Relaxed structures from a DFT study of P on Ge's site next to Y on Ge's site in GeO2 (P3121)

They can include metastable forms and reference structures, such as a clean host or a free molecule. Learned potentials proposed many of the starting structures, and made any amorphous part.

A periodic cell (Ge40O84PY), relaxed in HSE06:
126
Lattice="-2.533 4.3873 -11.3955 12.6649 -4.3873 0 -10.1319 -8.7745 0" pbc="T T T"
Ge 3.84 -2.012 -11.34
P -3.84 2.316 -11.257
Ge 1.619 2.376 -11.278
O -9.281 -4.871 -10.861
O 0.753 -4.851 -10.883
O -1.848 -0.461 -10.923
O -4.174 -4.851 -10.812
O 8.186 -0.761 -10.77
O -6.816 -0.47 -10.837
O 3.263 -0.478 -10.783
O -3.804 -7.538 -10.117
O 1.36 -7.478 -10.072
O -6.279 -3.115 -10.072
O -1.264 -3.075 -10.051
O -3.924 1.271 -10.106
O 3.793 -3.127 -10.003
O 1.476 1.43 -9.809
Ge -10.276 -4.383 -9.521
Ge -5.243 -4.393 -9.513
Ge -0.232 -4.377 -9.526
Ge 4.841 -4.414 -9.487
Ge -2.794 0 -9.537
Ge 2.363 0.011 -9.371
Ge 7.246 -0.047 -9.437
O -6.247 -5.703 -8.979
O -1.247 -5.68 -8.968
O 3.844 -5.73 -8.959
O -3.812 -1.269 -8.961
O -1.215 3.134 -8.97
O 1.298 -1.259 -8.861
O 6.214 -1.294 -8.848
O -1.773 -8.337 -8.21
O 0.795 -3.928 -8.195
O -1.81 0.539 -8.223
O 5.823 -3.955 -8.121
O -9.304 -3.946 -8.139
O -4.314 -3.886 -8.127
O 3.426 0.432 -8.057
Ge -6.181 -6.751 -7.589
Ge -1.147 -6.808 -7.646
Ge 3.93 -6.791 -7.579
Ge -3.7 -2.357 -7.588
Ge 1.379 -2.42 -7.561
Ge -1.152 2.04 -7.624
Ge 6.385 -2.426 -7.523
O 0.483 -7.154 -7.149
O -4.543 -6.956 -7.053
O -2.065 -2.6 -7.068
O 8.051 -2.625 -7.066
O 3.004 -2.656 -6.985
O -7.115 -2.613 -6.992
O 0.459 1.759 -7.045
O -2.017 -6.212 -6.261
O 2.973 -6.158 -6.27
O -7.123 -6.052 -6.305
O 10.589 -1.77 -6.265
O 0.461 -1.849 -6.204
O -4.587 -1.699 -6.241
O 5.53 -1.827 -6.142
Ge 1.332 -6.459 -5.79
Ge -3.641 -6.4 -5.673
Ge -8.749 -6.303 -5.745
Ge 6.457 -6.341 -5.659
Ge -1.167 -2.082 -5.657
Ge 8.968 -2.034 -5.7
Ge 3.872 -1.978 -5.627
O 0.559 -4.967 -5.373
O 3.264 -9.161 -5.225
O 3.316 -0.401 -5.18
O -1.781 -9.287 -5.136
O -4.198 -4.848 -5.112
O 5.827 -4.814 -5.119
O -1.746 -0.53 -5.124
O -3.811 -7.537 -4.367
O 1.246 -7.477 -4.375
O 8.902 -3.148 -4.362
O -8.792 -7.314 -4.346
O -1.321 -3.215 -4.346
O -6.208 -3.039 -4.295
O 3.797 -3.056 -4.247
Ge -0.352 -4.621 -3.919
Ge -2.796 -8.826 -3.793
Ge 2.298 -8.75 -3.833
Ge -5.209 -4.364 -3.779
Ge 9.958 -4.397 -3.776
Ge 2.261 0.065 -3.849
Ge 4.869 -4.334 -3.735
O -1.438 -5.906 -3.412
O 1.235 -1.189 -3.371
O 1.3 -10.059 -3.266
O -6.264 -5.636 -3.267
O 8.967 -5.694 -3.166
O 3.846 -5.647 -3.239
O 6.31 -1.342 -3.246
O 0.658 -4.366 -2.581
O -6.85 -8.266 -2.483
O 3.289 -8.281 -2.48
O -1.848 -8.402 -2.391
O -4.233 -3.917 -2.39
O 5.92 -3.931 -2.404
O 10.941 -3.909 -2.429
Ge 1.433 -11.146 -1.912
Ge -6.22 -6.758 -1.931
Ge -1.225 -6.837 -1.95
Ge 3.873 -6.751 -1.9
Y 1.43 -2.588 -1.85
Ge 6.506 -2.383 -1.858
Ge -3.73 -2.37 -1.807
O 3.063 -11.397 -1.374
O 0.392 -7.114 -1.362
O -4.592 -7.01 -1.371
O 8.184 -2.596 -1.423
O 5.486 -7.018 -1.304
O 3.379 -2.793 -1.171
O -2.126 -2.605 -1.068
O -7.092 -6.093 -0.569
O -2.071 -6.128 -0.593
O 2.925 -6.14 -0.573
O 0.558 -10.582 -0.51
O 8.008 -6.134 -0.488
O -4.33 -10.493 -0.406
O 0.1 -1.844 -0.28
Ge 1.293 -6.414 -0.052
Ge -1.101 -10.77 -0.029
Ge 3.951 -10.756 -0.017
Ge -3.692 -6.392 -0.019

A periodic cell (Ge40O84PY), relaxed in DD-r2SCAN (33.9% exact exchange):
126
Lattice="-2.4979 4.3265 -11.2657 12.4895 -4.3265 0 -9.9916 -8.653 0" pbc="T T T"
Ge 3.785 -1.967 -11.212
Ge 1.603 2.363 -11.152
P -3.783 2.307 -11.132
O -9.176 -4.79 -10.751
O 0.722 -4.764 -10.769
O -1.838 -0.436 -10.813
O -4.133 -4.759 -10.695
O 8.055 -0.725 -10.659
O -6.741 -0.44 -10.724
O 3.201 -0.449 -10.67
O -3.77 -7.41 -9.994
O 1.32 -7.358 -9.954
O -6.211 -3.049 -9.955
O -3.881 1.273 -9.988
O 3.717 -3.064 -9.882
O -1.27 -3.014 -9.932
O 1.424 1.424 -9.701
Ge -10.161 -4.321 -9.416
Ge -5.196 -4.325 -9.405
Ge -0.259 -4.315 -9.421
Ge 4.746 -4.349 -9.381
Ge -2.776 0.003 -9.434
Ge 2.3 0.015 -9.268
Ge 7.116 -0.044 -9.332
O 3.77 -5.666 -8.87
O -6.185 -5.628 -8.881
O -1.252 -5.616 -8.876
O -3.773 -1.265 -8.867
O -1.22 3.08 -8.868
O 1.261 -1.259 -8.773
O 6.105 -1.294 -8.759
O -1.775 -8.235 -8.106
O 0.764 -3.891 -8.098
O -1.798 0.516 -8.125
O -9.188 -3.908 -8.048
O 5.718 -3.914 -8.02
O -4.274 -3.842 -8.027
O 3.353 0.42 -7.963
Ge -1.136 -6.726 -7.561
Ge -6.099 -6.664 -7.503
Ge 3.875 -6.71 -7.497
Ge 1.357 -2.401 -7.479
Ge -3.648 -2.332 -7.501
Ge -1.137 1.999 -7.534
Ge 6.286 -2.402 -7.435
O 0.483 -7.048 -7.074
O -4.473 -6.858 -6.986
O -2.027 -2.565 -6.987
O 7.94 -2.585 -6.993
O 0.464 1.735 -6.969
O -7.006 -2.573 -6.922
O 2.971 -2.618 -6.914
O -1.983 -6.122 -6.184
O 2.941 -6.069 -6.197
O -7.014 -5.967 -6.219
O -4.514 -1.668 -6.163
O 10.447 -1.746 -6.185
O 0.465 -1.82 -6.131
O 5.453 -1.788 -6.066
Ge 1.313 -6.349 -5.726
Ge -8.631 -6.199 -5.677
Ge -3.595 -6.297 -5.61
Ge 6.366 -6.235 -5.596
Ge -1.148 -2.036 -5.588
Ge 8.836 -1.99 -5.636
Ge 3.809 -1.934 -5.56
O 0.542 -4.873 -5.314
O 3.197 -9.015 -5.176
O -1.781 -9.141 -5.083
O -4.158 -4.763 -5.061
O 5.727 -4.726 -5.07
O -1.739 -0.503 -5.07
O 3.231 -0.381 -5.121
O -3.791 -7.42 -4.316
O 1.207 -7.351 -4.32
O -8.7 -7.193 -4.285
O -1.322 -3.156 -4.287
O 8.752 -3.089 -4.308
O -6.142 -2.979 -4.242
O 3.722 -2.997 -4.19
Ge -0.379 -4.561 -3.879
Ge -2.793 -8.703 -3.751
Ge 2.236 -8.626 -3.792
Ge 2.183 0.063 -3.799
Ge -5.162 -4.301 -3.736
Ge 4.781 -4.268 -3.69
Ge 9.791 -4.333 -3.733
O -1.446 -5.845 -3.39
O 1.16 -1.187 -3.346
O 1.254 -9.93 -3.238
O -6.198 -5.574 -3.24
O 3.777 -5.579 -3.209
O 6.195 -1.339 -3.212
O 8.819 -5.628 -3.139
O 3.226 -8.182 -2.451
O 0.614 -4.349 -2.536
O -1.853 -8.299 -2.358
O -6.789 -8.171 -2.447
O -4.192 -3.877 -2.357
O 5.836 -3.896 -2.374
O 10.765 -3.865 -2.392
Ge 1.408 -11 -1.893
Ge -1.215 -6.754 -1.934
Ge -6.143 -6.68 -1.914
Ge 3.819 -6.671 -1.881
Y 1.416 -2.579 -1.828
Ge 6.416 -2.363 -1.835
Ge -3.677 -2.348 -1.786
O 3.027 -11.232 -1.371
O 0.385 -7.032 -1.353
O -4.525 -6.914 -1.366
O 8.081 -2.557 -1.414
O 5.419 -6.92 -1.297
O 3.375 -2.755 -1.182
O -2.078 -2.557 -1.073
O 2.886 -6.056 -0.567
O -6.986 -6.008 -0.559
O -2.039 -6.031 -0.591
O 0.559 -10.428 -0.499
O 7.909 -6.05 -0.471
O -4.251 -10.341 -0.391
O 0.118 -1.792 -0.259
Ge 1.266 -6.314 -0.059
Ge -1.087 -10.6 -0.028
Ge 3.892 -10.59 -0.02
Ge -3.647 -6.284 -0.025

A periodic cell (Ge40O84PY), relaxed in r2SCAN:
126
Lattice="-2.4937 4.3191 -11.3492 12.4683 -4.3191 0 -9.9746 -8.6383 0" pbc="T T T"
Ge 3.778 -1.956 -11.3
P -3.765 2.334 -11.215
Ge 1.599 2.363 -11.244
O -9.177 -4.75 -10.864
O 0.721 -4.717 -10.872
O -1.821 -0.391 -10.919
O -4.119 -4.704 -10.796
O 8.03 -0.673 -10.769
O -6.727 -0.393 -10.829
O 3.186 -0.409 -10.783
O -3.813 -7.368 -10.027
O 1.269 -7.333 -10.001
O -6.236 -3.017 -10.001
O -1.294 -2.982 -9.974
O -3.888 1.306 -10.045
O 3.671 -3.039 -9.934
O 1.374 1.437 -9.764
Ge -10.159 -4.318 -9.487
Ge -5.193 -4.309 -9.472
Ge -0.267 -4.308 -9.488
Ge 4.727 -4.34 -9.453
Ge -2.769 0.009 -9.504
Ge 7.088 -0.036 -9.392
Ge 2.276 0.014 -9.347
O 3.73 -5.677 -8.965
O -6.213 -5.624 -8.964
O -1.29 -5.623 -8.963
O -3.794 -1.276 -8.961
O 1.217 -1.28 -8.873
O -1.255 3.052 -8.948
O 6.06 -1.313 -8.848
O -1.764 -8.263 -8.139
O -9.17 -3.943 -8.091
O -4.256 -3.869 -8.062
O 0.768 -3.933 -8.132
O 5.709 -3.949 -8.057
O -1.788 0.467 -8.15
O 3.339 0.386 -8.012
Ge -6.088 -6.659 -7.562
Ge -1.13 -6.719 -7.612
Ge 3.878 -6.709 -7.559
Ge -3.626 -2.329 -7.558
Ge -1.125 1.983 -7.582
Ge 1.36 -2.407 -7.54
Ge 6.278 -2.406 -7.489
O 0.515 -7.05 -7.141
O -4.433 -6.872 -7.068
O -1.979 -2.577 -7.061
O 7.959 -2.6 -7.068
O -6.953 -2.599 -7.006
O 3.004 -2.632 -6.998
O 0.502 1.699 -7.036
O 0.493 -10.365 -6.198
O -1.951 -6.091 -6.205
O 2.977 -6.036 -6.223
O -6.964 -5.94 -6.234
O 0.508 -1.791 -6.153
O -4.467 -1.643 -6.187
O 5.475 -1.76 -6.089
Ge 1.324 -6.327 -5.765
Ge -3.592 -6.284 -5.653
Ge -8.608 -6.184 -5.712
Ge 8.825 -1.978 -5.676
Ge 6.363 -6.221 -5.645
Ge -1.132 -2.02 -5.626
Ge 3.802 -1.924 -5.605
O 0.558 -4.821 -5.365
O 3.187 -8.965 -5.235
O 3.219 -0.346 -5.181
O -1.775 -9.081 -5.146
O -4.156 -4.719 -5.124
O 5.713 -4.684 -5.144
O -1.729 -0.456 -5.135
O -3.835 -7.4 -4.331
O 1.176 -7.317 -4.327
O -8.72 -7.157 -4.282
O -1.34 -3.126 -4.289
O 8.697 -3.064 -4.312
O -6.17 -2.957 -4.251
O 3.677 -2.982 -4.204
Ge -0.377 -4.552 -3.903
Ge -2.799 -8.688 -3.78
Ge 2.219 -8.617 -3.817
Ge -5.165 -4.295 -3.762
Ge 9.765 -4.325 -3.763
Ge 2.162 0.058 -3.824
Ge 4.766 -4.267 -3.725
O -1.474 -5.847 -3.426
O 1.118 -1.201 -3.379
O 1.204 -9.931 -3.278
O -6.227 -5.58 -3.281
O 3.737 -5.596 -3.265
O 6.156 -1.361 -3.257
O 8.768 -5.643 -3.199
O 0.621 -4.371 -2.536
O -1.849 -8.318 -2.357
O -6.774 -8.204 -2.442
O 3.221 -8.218 -2.443
O -4.18 -3.909 -2.352
O 5.84 -3.939 -2.383
O 10.746 -3.904 -2.384
Ge 1.405 -10.993 -1.904
Ge -6.129 -6.683 -1.925
Ge -1.204 -6.748 -1.946
Ge 3.82 -6.675 -1.9
Ge 6.407 -2.374 -1.851
Y 1.411 -2.577 -1.834
Ge -3.667 -2.347 -1.801
O 3.052 -11.236 -1.404
O 0.419 -7.059 -1.374
O -4.482 -6.924 -1.399
O 8.096 -2.583 -1.435
O 5.449 -6.938 -1.337
O 3.394 -2.766 -1.216
O -2.036 -2.552 -1.102
O -1.998 -5.999 -0.571
O 2.92 -6.027 -0.55
O 0.588 -10.407 -0.469
O -6.942 -5.988 -0.534
O 7.925 -6.012 -0.455
O -4.215 -10.303 -0.382
O 0.149 -1.746 -0.244
Ge 1.274 -6.297 -0.059
Ge -1.087 -10.575 -0.021
Ge 3.886 -10.568 -0.018
Ge -3.635 -6.26 -0.026
